Computed values

Calculations on W on Si's site in Si2ON2 (Cmc21) with r²SCAN yield a Bader charge on W for defect charge state q = +2 of 2.74 e, a Bader charge on W for defect charge state q = +1 of 2.46 e, a Bader charge on W for defect charge state q = 0 of 2.14 e and a Bader charge on W for defect charge state q = -1 of 2.00 e.
With r²SCAN, we obtain for W_Li in ferroelectric LiNbO3 (remark: this charge state isn't settled) a Bader charge on W for defect charge state q = +3 of 2.65 e, a Bader charge on W for defect charge state q = +2 of 2.39 e and a Bader charge on W for defect charge state q = +1 of 2.19 e.
Calculations on W_Mo in 2H-MoS2 with r²SCAN+rVV10 yield a Bader charge on W for defect charge state q = 0 of 1.49 e.
With r²SCAN, we obtain for W_Pb in Pb2ZrTiO6 (R3m) (Wyckoff 3a site, 9-fold coordinated by O, mean neighbour distance 2.77 Å) a Bader charge on W for defect charge state q = +4 of 3.01 e, a Bader charge on W for defect charge state q = +3 of 2.68 e, a Bader charge on W for defect charge state q = +2 of 2.34 e, a Bader charge on W for defect charge state q = 0 of 1.81 e, a Bader charge on W for defect charge state q = -2 of 1.04 e and a Bader charge on W for defect charge state q = -4 of 0.69 e.